{"compound": "TaN", "space_group": "P-6m2", "system": "cleavage along a (10-10) plane doped with Si at N sites, WC-type lattice, Si density 2.95 nm⁻² or 1 in 4 primitive plane cells, charge-neutral cell, cut between atomic layers 1.70 Å apart, exposing N on one side and Ta on the other", "method": "PBEsol on rescaled r2SCAN geometries", "remark": "not checked against measurements; may be of another magnetic state; the guest affects this cut only indirectly", "rigid ΔW_sep per Si atom (doped minus pure crystal) [eV]": -1.41, "rigid-block cohesive strength estimated at the separation of maximum traction in r2SCAN [GPa]": 55.0, "relative change in peak traction compared with the pure crystal, estimated at the r2SCAN peak opening [%]": -12.6}
{"compound": "Mn_5 on β-Si3N4(10-10) (4.5 NH2 nm⁻² and 4.5 NH nm⁻²)", "system": "putative global minimum, unreacted with the surface", "method": "r2SCAN+rVV10", "remark": "this method missed its lab check; may include a change of the surface itself", "detachment energy of one atom to an isolated adatom [eV]": 1.44}
{"compound": "w-AlN", "system": "pair made of a magnesium atom occupying an aluminum lattice site and an aluminum-site vacancy, charge 0, spin 1, about Cs symmetry, nucleus: Al with 4 N at 1.85 to 1.90 Å, 4.65 Å from the atom with the most spin, mean of 2 alike", "method": "r2SCAN on HSE06 geometries", "remark": "the ground state is unsure; may be spin-contaminated; the isotropic part lacks core polarization", "isotropic component of the aluminum-27 hyperfine interaction [MHz]": 15.2, "²⁷Al anisotropic hyperfine constant b (A∥ = a + 2b) [MHz]": -0.59}
{"compound": "aqueous In(OH)2(H2O)-OIn(OH)2(H2O) + H2O2 reaction (In–O cleaved, etchant O–O bond preserved, In2O3 cluster model)", "system": "3 added explicit waters, c(etchant) = 1 mol/L, via initial addition of the new group to the metal", "method": "ωB97M-V/C-PCM//B3LYP-D4", "remark": "this method missed its lab check; the change with temperature is unreliable; the metal has fewer neighbors than in many solids, so may react far more easily than its film; the metal may hold too few waters; ωB97M-V's barriers on metals are below measured ones; forms with a further bridge, which can be much lower, were left out", "log₁₀(k_TST/s⁻¹) per bond (80 °C, [etchant] = 1 M)": 6.7}
{"compound": "H-terminated Si(100)-(2×1) with one H per dimer atom", "system": "reaction Si-H* + Y(MeCp)3 → Si-Y(MeCp)2* + MeCpH (ligand exchange on a hydrogen-ended surface), periodic cell with a 1.18 nm² cross section", "method": "r2SCAN+rVV10", "change in the slab's outward dipole per supercell on going from the initial surface to the saddle point [e Å]": 0.56, "net charge on the reacting Si atom from Hirshfeld population analysis of the transition state [e]": -0.02, "net charge on the reacting H atom from Hirshfeld population analysis of the transition state [e]": -0.01, "net charge on the reacting Y atom from Hirshfeld population analysis of the transition state [e]": 0.67, "outward dipole moment change Δμ per cell after the reaction step, relative to the surface before it, excluding any gas-phase product [e Å]": 0.63}
{"compound": "silylated SiO2 (α-cristobalite, (101) face) with 2.4 –OSi(CH₃)₃ and 2.4 residual OH per nm²", "system": "C atom (in a molecule with no bond to the surface; bonded to 3 H and N; one of 6 alike) of intact adsorbed SiH(NMe2)3, surface coverage 0.61 nm⁻²", "method": "HSE06 ΔSCF on r2SCAN+rVV10 geometries", "remark": "not checked against measurements; one of several forms of this termination", "ΔEB(C 1s) relative to gas-phase 3DMAS (C bound to 3 H and N) [eV]": -0.80}
{"compound": "a Si vacancy near the interface of Si3N4 on Si(111)", "system": "4.6 Å into the Si from interface 1, at a site bonded to 4 Si, Fermi level at the VBM of Si, against Si", "method": "DFT-HSE06", "remark": "one site in one model; a nearby site is lower; a lower state of another sort isn't counted; not converged with the cell's size; not checked against measurements", "formation energy, charge state -2 [eV]": 5.88}
{"compound": "the reaction Rh(MeCp)(chd)* → Rh(cyclo[C(CH2)CHCHCHCH])(chd)* + H* on Rh(211) precovered with 7.9 O per nm²", "system": "1.78 nm² cell, chd: 1,3-cyclohexadiene", "method": "harmonic transition-state theory on rev-vdW-DF2", "remark": "this method missed its lab check on clean surfaces' barriers; the layer rearranges into a higher form than its reference, and a lower one may exist; may be too fast, as any rise to the separated fragments isn't counted", "log10 of the reactive sticking coefficient at 300 °C, neglecting site blocking by the layer": -0.4}
{"compound": "amorphous In-Ga-Zn-O (In:Ga:Zn = 4:1:1)", "system": "Zn atom (bonded to 4 O; 3.85 Å from the defect) at interstitial H (charge -1; as H on metal; nearest metals In at 1.8 Å, Zn at 2.0 Å, In at 2.6 Å, Ga at 3.0 Å and Ga at 3.2 Å)", "method": "DFT-r2SCAN", "remark": "such values missed their lab check; a learned potential made the glass; usually not the lowest form at this charge", "electric quadrupole interaction constant C_Q(⁶⁷Zn) [MHz]": 23.6, "electric field gradient asymmetry parameter": 0.24}
{"compound": "amorphous In-Ga-Zn-O (In:Ga:Zn = 1:4:1)", "system": "O atom (bonded to 1 In and 2 Ga; to 2 Ga and 1 Zn without the defect; 2.51 Å from the defect) at an O vacancy (charge +2; the missing O was bonded to 1 In and 2 Ga; nearest metals Ga at 2.1 Å, In at 2.1 Å, Ga at 2.6 Å, Ga at 3.0 Å and In at 3.5 Å)", "method": "HSE06 on r2SCAN geometries", "remark": "such values missed their lab check; a learned potential made the glass", "NQCC C_Q for ¹⁷O [MHz]": -4.15}
{"compound": "β-Ga2O3", "space_group": "C2/m", "system": "pair made of a calcium atom occupying a gallium lattice site and a hafnium atom occupying a gallium lattice site, charge 0, on the Ga site with 6 O at 1.94 to 2.07 Å, atom: O with 2 Ga at 1.86 to 2.02 Å, 1 Hf at 2.09 Å and 1 Ca at 2.35 Å, 2.1 Å from the defect", "method": "HSE06 ΔSCF on r2SCAN geometries", "remark": "such values missed their lab check", "O 1s core-level shift relative to the same site in the perfect crystal [eV]": -0.06, "O 1s binding energy minus its site-averaged value in the defect-free lattice [eV]": 0.04}
{"compound": "Si0.5Ge0.5(100), with OH on each dimer's Si and H on its Ge, on alternate sides of the row", "system": "Cl atom (bonded to B; one of 3 alike) of intact adsorbed BCl3, coverage 0.82 per nm²", "method": "HSE06 ΔSCF on r2SCAN+rVV10 geometries", "remark": "not checked against measurements; one random arrangement of the alloy", "EB(Cl 2p3/2) − EB(Cl 2p3/2, Cl bonded to B in BCl3 gas) [eV]": -3.07}
{"compound": "HF-mediated hydrolytic cleavage of the Si–Si bond of the silicon model cluster Si(SiH3)(OH)2-SiH3 in water", "system": "adduct-free direct pathway, 1 M etchant, 3 added explicit waters", "method": "PBE0-D3(BJ)/SMD//B3LYP-D4", "remark": "this method missed its lab check", "Gibbs free energy of the reactant complex relative to the separated reactants at 25 °C [kJ mol⁻¹]": 14.4}
{"compound": "Ta2C", "space_group": "P-3m1", "system": "dissolved Pd, rich limits set by the pure elements or spontaneous vacancies, ignoring other compounds", "method": "PBEsol on r2SCAN geometries", "remark": "not checked against measurements", "Q_int (equilibrium, Ta-rich, from the most stable site) [eV]": 6.60, "Q_int (equilibrium, C-rich, from the most stable site) [eV]": 7.60}
{"compound": "Hf0.5Zr0.5O2:Ba (Pca2₁, 3.12% cation-site substitution, 1.56% of O sites vacant for charge balance)", "system": "epitaxial constraint: polar phase (001), biaxial strain +3%, orientation of lowest energy for this phase, 1 SQS, Zr16Hf15BaO63", "method": "HSE06 on r2SCAN+rVV10 geometries", "remark": "not checked against measurements", "energy referenced to the polar Pca21 film [meV per formula unit]": -24.6}
{"compound": "interstitial H near the interface of Si3N4 on the polar faces of GaN", "system": "a-Si3N4/GaN(0001) (Ga face) interface 1, 1.0 Å into the a-Si3N4, 1 N bonded at q = +1, 1 Si bonded at q = -1", "method": "DFT-HSE06", "remark": "one site in one model; one charge is only metastable; the defect moves or rebonds away from this site; this method missed its lab check", "+1/0 CTL relative to the GaN VBM [eV]": 4.43, "EC − Et (+1/0, GaN) [eV]": -1.22, "thermodynamic transition level ε(+1/0) relative to the valence band maximum of amorphous Si3N4 [eV]": 3.93, "EC − Et (+1/0, a-Si3N4) [eV]": 0.52}
{"compound": "hydroxylated wurtzite ZnO(0001), with 5.6 bridging OH per nm²", "system": "O atom (in CHO; bonded to C, and to Zn of the surface) of reacted HCOOH (split into OH (on Zn) and CHO (on O and Zn)), coverage 0.92 per nm²", "method": "r2SCAN on r2SCAN+rVV10 geometries", "remark": "the slab has an unscreened polarization field; other products may be lower", "atoms-in-molecules (AIM) charge on O in the ground state [e]": -1.25, "final-state partial charge on O from Bader analysis, including the charge of the core hole [e]": -0.72, "Bader electrons gained by the adsorbate upon core-hole creation (overestimates the charge transfer)": 0.34}
{"compound": "formation of [Zr(C5H8NO4)(OH)3(H2O)] from [Zr(OH)4(H2O)2] and C5H9NO4 in aqueous solution with release of 2 H2O", "system": "ligand, in any protonation state: L-glutamate", "method": "PBE0-D3(BJ)/SMD//B3LYP-D4 with no outer waters", "remark": "not checked against measurements, and ωB97M-V/SMD's mean absolute error on binding constants is 9.3 log units", "logarithmic equilibrium constant log K at 25 °C": 8.9}
{"compound": "SiC", "space_group": "P63mc", "system": "one O atom in place of C at a (4,4) stacking fault (quadruple Shockley type) on the (0001) plane, 4H stacking, Zhdanov numbers ordered toward the Si-polar face, net charge 0, vs. its bulk k site", "method": "PBEsol on rescaled r2SCAN geometries (VASP)", "remark": "not checked against measurements; a lower structure may be missing", "site energy at 0.9 Å from the fault center toward the cation face (hexagonal stacking) [eV]": -0.029, "site energy at 1.6 Å from the fault center toward the anion face (cubic stacking) [eV]": -0.342, "E_site at d = 3.5 Å from the fault center (cation-face side, cubic layer) [eV]": -0.459}
{"compound": "Si–N bond cleavage in Si(NH2)3-NHBH2 (a cluster model of SiBN) by HF2⁻ in aqueous solution", "system": "associative pathway, 3 additional explicit waters, etchant concentration 1 mol/L", "method": "B3LYP-D4/C-PCM", "remark": "this method missed its lab check; probably overstates the barrier, as another protonated group would leave first; ωB97M-V's Si-N barriers are far below those from measured etch rates", "ΔG at 25 °C from the lower to the upper of the two points defining the ωB97M-V barrier [kJ mol⁻¹]": 81.1}
{"compound": "reaction of SiH2(GeH3)–GeH3 (model compound for SiGe) with HF and the H3O⁺ ion that cleaves the Si–Ge linkage in water", "system": "reactants plus 3 explicit H2O, preformed etchant complex conc. 1 M, associative mechanism", "method": "LC-ωPBE-D3(BJ)/SMD//B3LYP-D4", "remark": "this method missed its lab check; ωB97M-V's barriers for Ge and SiGe are far above those from measured etch rates", "Δ‡G at 25 °C (greatest increase from the reactants or any preceding local minimum) [kJ mol⁻¹]": 153.3, "log10 of the pseudo-first-order Eyring rate constant per bond in s⁻¹ at 25 °C and 1 mol/L preassociated etchant": -14.1}
{"compound": "α-AlF3(01-12) at its sixfold-coordinated site", "system": "reaction AlCl2* + F* + SiCl4(g) → AlCl3* + SiFCl3(g) at a top Al atom (originally bonded to 6 F), lateral cell area of 1.92 nm²", "method": "rev-vdW-DF2//r2SCAN+rVV10", "remark": "not checked against measurements; a state may be metastable", "ΔE_uptake of the ligand [eV]": 0.68}
{"compound": "indium gallium oxide (amorphous, 1 In per 1 Ga)", "system": "Ga atom (bonded to 4 O; 3.96 Å from the defect) at two interstitial H from a split H2 (charge 0; as one H on metal and a hydroxyl; the metals nearest to either H are In at 1.8 Å, Ga at 2.3 Å, In at 2.7 Å, In at 2.7 Å and In at 2.8 Å)", "method": "DFT-r2SCAN", "remark": "not checked against measurements; a learned potential made the glass; with the core hole its sign may differ", "initial-state chemical shift of the Ga 1s binding energy from its mean in the defect-free film [eV]": -0.61, "initial-state Ga 1s core-level shift (CLS) from the same atom's binding energy in the pristine structure [eV]": -0.21}
{"compound": "slab of Ge(111) whose top-layer atoms are each capped with one H", "system": "etch step (*Ge)SiH2Cl + H2O(g) → *GeH + SiH2Cl(OH)(g) (H2O breaking the last Si-Ge back bond), periodic slab with a lateral area of 1.25 nm²", "method": "transition-state theory on HSE06-D3(BJ)//r2SCAN+rVV10 with a ωB97M-V cluster correction", "remark": "r2SCAN+rVV10 missed its lab check on barriers", "base-10 logarithm of the reaction rate in s⁻¹ per unoccupied site, starting from the gaseous reactant at 1 Torr and 25 °C": -17.4, "base-10 logarithm of the reaction rate in s⁻¹ per unoccupied site, starting from the gaseous reactant at 1 Torr and 250 °C": -9.3, "base-10 logarithm of the reaction rate in s⁻¹ per unoccupied site, starting from the gaseous reactant at 1 Torr and 600 °C": -4.9, "common logarithm of the rate coefficient in s⁻¹ for crossing the barrier from the adsorbed state at 25 °C": -10.6}